Calculated properties

1. ScCa₃ (space group I4̄3m): r2SCAN cell volume per atom 37.8 Å^3/atom
2. Ti₃MnSe₆S₂ (space group C2/m): r2SCAN+rVV10 cell volume per atom 21.1 Å^3/atom
3. Cu₄Nb (space group I4̄): r2SCAN cell volume per atom 12.9 Å^3/atom
4. In₃AgCu₂ (space group Pmma): r2SCAN cell volume per atom 19.8 Å^3/atom
5. AgTh₄As₃ (space group Pm3̄m): r2SCAN+rVV10 cell volume per atom 27.4 Å^3/atom
6. MoSbO₄ (space group P4̄2₁m): HSE06 cell volume per atom 13.3 Å^3/atom
7. GaAg₂BO₄ (space group P1̄): r2SCAN cell volume per atom 11.2 Å^3/atom
8. IrSi₂O₆ (space group P1̄), spin polarization neglected: r2SCAN+rVV10 cell volume per atom 12.2 Å^3/atom
9. Ga₅Cu₂O₂N (space group P2/m), spin polarization neglected: r2SCAN cell volume per atom 14.2 Å^3/atom
10. Cs₃Fe₃B₄O₁₂ (space group P4̄3m): r2SCAN+U cell volume per atom 20.2 Å^3/atom
11. Ca2Pd2O5 (space group Pmc21): r2SCAN cell volume per atom 12.4 Å^3/atom
12. Ir₂CoS₅ (space group C2/m): r2SCAN+rVV10 cell volume per atom 16.4 Å^3/atom
13. GeV3OS4 (space group P-1): r2SCAN+rVV10 cell volume per atom 16.3 Å^3/atom
14. CuFeSc2O5 (space group Pmn21): r2SCAN+U cell volume per atom 11.6 Å^3/atom
15. Y₂GeTe₄ (space group P1): r2SCAN+rVV10 cell volume per atom 32.5 Å^3/atom
16. Co₂NbLiB₈ (space group Amm2): r2SCAN cell volume per atom 8.2 Å^3/atom
17. La₅Sb₄P (space group P6₃/mmc): r2SCAN+rVV10 cell volume per atom 33.5 Å^3/atom
18. Mg₂SiSe₄ (space group I4̄): r2SCAN+rVV10 cell volume per atom 25.2 Å^3/atom
19. CuBa₂Se₃ (space group P2₁/c), spin polarization neglected: r2SCAN cell volume per atom 29.8 Å^3/atom
20. Cu₄TiAs₂P₂ (space group P3̄m1): r2SCAN+rVV10 cell volume per atom 15.7 Å^3/atom
21. Ag₅H₂F₁₂ (space group P2₁/c): r2SCAN cell volume per atom 12.8 Å^3/atom
22. SnWO5 (space group P4/nmm): r2SCAN+rVV10 cell volume per atom 13.6 Å^3/atom
23. VSr₃Sb₃ (space group Pnma): r2SCAN cell volume per atom 34.7 Å^3/atom
24. Cu2Cd3O5 (space group C2/c): r2SCAN+U cell volume per atom 11.9 Å^3/atom